DFT results

PBEsol gives monoclinic Al2 B1 In1 (C2/m) a computed band-gap energy of 0.00 eV.

HSE06 predicts that tetragonal Ge1 Mn2 Se4(101) (I-42m) (15.2 Å thick film) (remark: not the ground state) has a computed band-gap energy of 1.76 eV.

r2SCAN predicts that Al7As5Sb2 (I-4m2) has a computed largest gap near EF of 1.364 eV and a computed E_LUMO − E_HOMO of 1.364 eV.

r2SCAN+D4 predicts that Cs_K[0] in orthorhombic Br3 Cs1 K2 (Immm) (30-atom supercell) has a computed largest gap near EF of 4.960 eV and a computed E_LUMO − E_HOMO of 4.960 eV.

r2SCAN predicts that Sn_Fe in orthorhombic Ag1 F4 Fe1 (Cmcm) (1 of 6 replaced) (remark: not the ground state) has a net spin magnetization integrated over the cell of 24 Bohr magnetons and a largest local magnetic moment (spin contribution) of 4.065 Bohr magnetons.

r2SCAN gives V_Al[0] (next to 4 Al, 4 Pt and 4 Ti) in orthorhombic Al3 Pt1 Ti2 (Cmmm) (36-atom supercell) a mean radial displacement of the defect's first coordination shell (positive outward) of -0.039 Å and a maximum host-atom displacement of 0.125 Å.

BLYP gives Ti5Re3 (Pmm2) a computed band-gap energy of 0.00 eV.

optB88-vdW predicts that tetragonal Ti1 Zn4 Zr5(110) (P4/mmm) (9.2 Å thick film) has a vacuum work function of 4.12 eV.

HSE06 predicts that H_O (4-fold site) in wolframite-type InVO4 (1 of 32 replaced) (remark: doubtful: the cells may differ in a second way, such as a distortion that only some of them made, so their differences needn't come from the stated change) has an energy of substitution of 1.98 eV.

PBEsol gives P substituting for C (next to 3 V and 3 Zr) in Zr3VIn2C2 (P3m1) (1 in 8) an energy of substitution of -0.42 eV.

HISS gives Ti3Al (I4/mmm) a mean density of states in a window of roughly ±0.4 eV centred on EF of 0.612 states/eV per atom.

HSE06 gives Cd substituting for In (site 1 of 2) in In4BSb5 (Cm) (1 in 12) an energy of substitution of 0.55 eV.

r2SCAN gives Ga_In (next to 4 Bi and 2 Te) in tetragonal Bi1 In3 Te2 (I4/mmm) (1 of 15 replaced) a mean density of states in a window of roughly ±0.4 eV centred on EF of 0.337 states/eV per atom.

rVV10 gives Sc substituting for Nb in 1T-NbSe2 (P-3m1) (11.1% Sc) a mean density of states in a window of roughly ±0.4 eV centred on EF of 0.558 states/eV per atom.

r2SCAN+rVV10 gives Sb_Si (site 2 of 3) in trigonal Ge12 Si3 Sn1 (P3m1) (1 of 9 replaced) (remark: doubtful: it includes the strain energy of another functional's geometry) an energy of substitution of 0.81 eV.

rev-vdW-DF2 gives V_Pt[0] (next to 2 Ag and 10 Pt) in cubic Ag1 Pt7 (Fm-3m) (Ag-rich limit, 32-atom supercell) (remark: doubtful: it includes the strain energy of another functional's geometry) an E_f of 1.30 eV.